Computed values

crystal; space group; system; functional; remark; result
aqueous cleavage of the Si-O bond of Si(OH)2-O in the ring Si(OH)2O(SiH2O)4 (a cluster model of SiO2) by HF with H3PO4; -; 3 additional explicit water molecules, 1 M preassociated etchant, associative pathway; B3LYP-D4/C-PCM; this method missed its lab check; Gibbs free energy increase at 25 °C between the two points that define the ωB97M-V barrier 47.6 kJ mol⁻¹
diamond cubic Si; Fd-3m, no. 227; selenium at a substitutional site adjacent to fluorine in an interstitial position (Se_Si–F_i), charge 0, spin 1/2, about Cs symmetry, nucleus: Si with 3 Si at 2.34 Å and 1 Se at 2.41 Å, 4.15 Å from the atom with the most spin; DFT-HSE06; "probably depends on the cell's size; sensitive to the k-mesh; the isotropic part lacks core polarization"; "isotropic part of the ²⁹Si hyperfine tensor -4.63 MHz; b(²⁹Si) (A∥ = a + 2b) -6.43 MHz"
wurtzite AlN; -; gallium at the aluminum position adjacent to zirconium at the aluminum position (Ga_Al–Zr_Al), charge 0, spin 1/2, about Cs symmetry, nucleus: Al with 4 N at 1.85 to 1.90 Å, 3.21 Å from the atom with the most spin, mean of 2 alike; DFT-HSE06; the isotropic part lacks core polarization; "smallest-magnitude principal value of the ²⁷Al hyperfine tensor 17.4 MHz; aluminum-27 A-tensor principal value ranked second by magnitude 17.9 MHz; ²⁷Al principal hyperfine constant A_ii (largest in magnitude) 21.8 MHz"
β-Si3N4(0001) with 6.0 NH2 and 6.0 NH per nm²; -; "reaction N-SiH3* + N2H4 → N-SiH2(NHNH2)* + H2 (co-reactant's ligand exchange; following N-H* + SiH3(NiPr2) → N-SiH3* + HNiPr2; the grafted Si is bonded to one NH of the surface), 1.50 nm² cell"; HSE06-D3(BJ)//r2SCAN+rVV10 with a CCSD(T) cluster correction; "r2SCAN+rVV10 missed its lab check on barriers; a higher saddle may lie on the way; the saddle covers only a later part of the step; the saddle covers only part of the step"; E_a,rev (from adsorbed products) 1.63 eV
α-quartz SiO2(10-10) with 7.6 vicinal silanols per nm², after replacing 0.8 OH per nm² by Cl; -; surface unit cell of 1.31 nm²; HSE06//r2SCAN+rVV10; -; modification-induced vacuum level shift, measured against the potential deep inside the slab 0.07 eV
reaction AlH(CH3)2* → AlH(CH3)* + CH3* on Al-terminated RuAl(100) precovered with 2.5 (EtCp) per nm²; -; 1.61 nm² surface supercell; harmonic transition-state theory on optB88-vdW//rev-vdW-DF2; "the same calculation in rev-vdW-DF2 missed its lab check on clean surfaces' barriers; the layer rearranges into a higher form than its reference, and a lower one may exist; the barrier may be too high, as the path starts above the reactants' lowest state; the search may have missed a lower arrangement of the layer; the barrier may be too low, as DFT didn't follow the whole path"; "log₁₀ of the forward rate constant k_f (s⁻¹) at 200 °C -2.5; log₁₀ of the forward rate constant k_f (s⁻¹) at 300 °C 0.2; log₁₀ of the forward rate constant k_f (s⁻¹) at 400 °C 2.2; log₁₀(k_−1/s⁻¹), reverse step, per site with θ = 1 for each reacting adsorbate, T = 300 °C 2.3"
AlCTa2; P6_3/mmc, no. 194; one N atom captured by the C monovacancy, relative to the defect-free crystal, N adjacent to 6 Ta, NH3 as N source and H2 as by-product, pure C as reservoir for the removed C; RPBE on rescaled r2SCAN geometries; not checked against measurements; "E_sol (no ZPE) 0.93 eV; zero-point-corrected dissolution energy (zero-point term from r²SCAN) 0.53 eV"
amorphous In-Ga-Zn-O (In:Ga:Zn = 2:3:1); -; O atom (neighbours Ga at 1.92 Å (which has 5 O), Ga at 1.94 Å (5 O), Zn at 2.03 Å (4 O), In at 2.43 Å (6 O)), pristine structure from quench run 1, 1 eV line broadening, absolute energy scale set by the measured peak of ZnO; r2SCAN with a full core hole; "such values missed their lab check; a learned potential made the glass"; "O K-edge XANES onset energy at σ = 0.25 Mb 532.35 eV; centroid energy of the O K-edge absorption spectrum between 528 and 548 eV 538.80 eV; O K-edge XANES peak energy (peak 1 of 4) 534.1 eV; O K-edge photoabsorption peak location (no. 2 of 4) 538.4 eV; energy of the 3rd of 4 peaks in the O K-edge XAS spectrum 541.4 eV; energy of the 4th of 4 peaks in the oxygen K-edge X-ray absorption spectrum 544.7 eV"
adsorbate-free α-Al2O3(1-102); -; etch step CH2F2(g) → CH2F (on 1 Al and 1 O) + F (on 1 Al) (CH2F2 breaking its C-F bond), 1.22 nm² supercell; transition-state theory on RPBE//r2SCAN+rVV10; not checked against measurements; "log10 of the reaction rate per free site in s⁻¹ from the gas phase at 1 Torr and 250 °C -11.1; log10 of the reaction rate per free site in s⁻¹ from the gas phase at 1 Torr and 600 °C -5.9"
monoclinic ZrO2, space group P21/c, doped with holmium (12.5% of cation sites) and containing 3.12% compensating oxygen vacancies; -; zero stress, one Zr28Ho4O62 special quasirandom structure (SQS); r2SCAN+rVV10; not checked against measurements; "K_VRH 180 GPa; shear modulus (Voigt–Reuss–Hill average) 85 GPa"
bare Al(111); -; ordered monolayer of the carboxylic acid C5H10O2 (R-COOH → RCOO* + ½ H2, R = butyl); BEEF-vdW on rev-vdW-DF2 geometries; "not checked against measurements; a thicker slab binds a little more weakly; a small difference, which magnifies errors"; "reaction energy per additional molecule as coverage goes from 3.63 to 4.15 nm⁻² (negative if favourable) -2.3 eV; reaction energy per additional molecule as coverage goes from 4.15 to 4.84 nm⁻² (negative if favourable) -1.7 eV"
self-trapped holes (a peroxide at charge +2) in amorphous In-Zn oxide (In:Zn = 5:1); -; VBM-site average; DFT-r2SCAN; "a learned potential made the glass; not checked against measurements, and a related check on crystals missed"; "trap depth E_c − E_t (0/2+) 0.83 eV; trap level E_t − E_v (0/2+) 0.08 eV"
single zinc adatom at the B-type step edge, with its triangular microfacet, on titanium (0001); -; -; DFT-PBEsol; -; "shortest distance to an Ti atom at the bottom of the step 2.67 Å; unsigned Hirshfeld atomic spin moment at the foot of the step 0.00 μ_B"
amorphous In-Ga-Zn-O (In:Ga:Zn = 3:1:2); -; "In atom (bonded to 7 O; 2.46 Å from the defect) at an O vacancy holding two H (charge +2; as one H on metal and a hydroxyl; the missing O was bonded to 1 In and 2 Zn; nearest metals Zn at 1.9 Å, Zn at 2.0 Å, In at 2.1 Å, In at 3.3 Å and Ga at 3.4 Å)"; DFT-r2SCAN; "not checked against measurements; a learned potential made the glass; without the cell's charged background, about 0.2 eV higher per unit of positive charge; with the core hole its sign may differ"; "In 1s binding energy shift in the initial-state approximation, relative to the In mean in the pristine film 0.15 eV; change in the atom's initial-state In 1s binding energy on introducing the defect 0.03 eV"
non-crystalline In-Ga oxide of metal composition In:Ga = 2:1; -; "O atom (bonded to 2 In and 2 Ga; 3.18 Å from the defect) at an O vacancy (charge +2; the missing O was bonded to 4 In; nearest metals In at 1.8 Å, In at 2.3 Å, In at 2.5 Å, In at 2.8 Å and Ga at 3.5 Å)"; DFT-r2SCAN; "such values missed their lab check; a learned potential made the glass; includes a lasting rearrangement of the glass"; "¹⁷O quadrupolar coupling constant C_Q 3.03 MHz; asymmetry η_Q of the quadrupole coupling tensor 0.73"
reaction HN(CH3)2* → N(CH3)2* + H* on Al-terminated γ-TiAl(110) precovered with 8.8 C per nm²; -; 1.37 nm² surface supercell; harmonic transition-state theory on optB88-vdW//rev-vdW-DF2; "the same calculation in rev-vdW-DF2 missed its lab check on clean surfaces' barriers; the surface itself rearranges; the layer rearranges into a lower form than its reference; the layer has a lower arrangement that the search missed; counts from the reactant's rearranged layer; may include a further rebuilding of the surface; the layer is metastable"; "log₁₀ of the forward rate constant k_f (s⁻¹) at 200 °C 10.6; log₁₀ of the forward rate constant k_f (s⁻¹) at 300 °C 11.1; log₁₀ of the forward rate constant k_f (s⁻¹) at 400 °C 11.4"
rutile O2Ti; -; chromium at the titanium position (Cr_Ti), overall spin moment 1 μB when the defect charge is +1, 2 μB when it is 0; r2SCAN + one-dimensional multiphonon theory with HSE06 coupling; "depends on the cell's size; other routes probably dominate; such values missed their lab check badly, and real capture can be far faster"; direct multiphonon-emission cross section for conduction-band electron capture at 300 K, q = +1 4.3e-20 cm²
hydroxyl-terminated bixbyite In2O3(111) with 3.4 bridging OH groups per square nanometer; -; "O atom (in C5H7O2; bonded to C, and to In of the surface; one of 2 alike) of reacted acetylacetone (enol) (split into C5H7O2 (on In) and H (on O)), areal coverage of 0.56 per square nanometer"; r2SCAN ΔSCF on r2SCAN+rVV10 geometries; "not checked against measurements; other products may be lower"; "O 1s core-electron binding energy (CEBE) shift referenced to O attached to C in an isolated Hacac molecule -1.34 eV; initial-state part of the O 1s shift (relative to O bonded to C in gaseous Hacac) 0.00 eV; final-state shift ΔE_f of the O 1s level relative to O bonded to C in gaseous 2,4-pentanedione -1.34 eV"
a free-standing (100) film of 6 cation layers cut from polar orthorhombic (Pca21) Hf0.5Zr0.5O2; -; polar axis c, Hf and Zr in alternate planes, in-plane lattice relaxed, with areas as cut, bare, faces named by its polarization as cut; r2SCAN+rVV10; "not checked against measurements; the film left that phase as it relaxed, and what it became depends on the search"; maximum principal in-plane strain vs. the bulk lattice (tensile > 0) 8.37 %
non-crystalline In-Ga oxide of metal composition In:Ga = 1:5; -; "O atom (bonded to 1 In and 2 Ga; 3.11 Å from the defect) at an O vacancy holding one H (charge -1; as H on metal; the missing O was bonded to 1 In and 2 Ga; nearest metals Ga at 1.6 Å, Ga at 2.0 Å, In at 2.2 Å, Ga at 3.3 Å and Ga at 3.3 Å)"; DFT-r2SCAN; "not checked against measurements; a learned potential made the glass; metals trap two of the electrons, and in HSE06 such forms are almost never as stable as charge +1; without the cell's charged background, about 0.2 eV higher per unit of positive charge; with the core hole its sign may differ"; "O 1s binding energy shift in the initial-state approximation, relative to the O mean in the pristine film 0.02 eV; change in the atom's initial-state O 1s binding energy on introducing the defect -0.29 eV"
the reaction HI* → H* + I* on Si-terminated PtSi(011) (axes b < a < c) precovered with 6.3 I per nm²; -; 1.58 nm² cell; RPBE//rev-vdW-DF2; the surface itself rearranges; "activation energy from the adsorbed reactant 1.69 eV; reverse activation energy relative to the separately adsorbed products 0.86 eV; saddle-point energy with respect to the gaseous reactant 1.74 eV"
4H-CSi; -; boron at the carbon position adjacent to magnesium at the silicon position (B_C–Mg_Si), carbon and silicon sites both quasi-cubic, net magnetic moments of 0 and 1 μB for charge states -1 and -2 respectively, charge state -1 in a metastable configuration; HISS; such barriers missed their lab check, and real ones can be far lower; "classical barrier to electron trapping by the defect in charge state -1, from configuration-coordinate curves 0.61 eV; Marcus barrier for electron capture in charge state -1 0.63 eV; classical hole capture barrier at charge -2 from the configuration coordinate diagram 2.42 eV; Marcus hole-capture barrier, q = -2 1.30 eV"
H monomer on Pd(111); -; -; DFT-PBEsol; the same calculation in r2SCAN+rVV10 missed its lab check on barriers; ΔE_hop, easy direction 0.168 eV
monoclinic HfO2; -; sulfur at the oxygen position adjacent to sulfur at the oxygen position (S_O–S_O), charge +2, on the O site with 3 Hf at 2.04 to 2.14 Å, atom: S with 1 S at 2.07 Å and 5 Hf at 2.42 to 3.32 Å, part of the defect; PBEsol ΔSCF on r2SCAN geometries; such values missed their lab check, which had only other elements; S 2p BE shift referenced to the sulfur-on-oxygen defect with charge 0 2.30 eV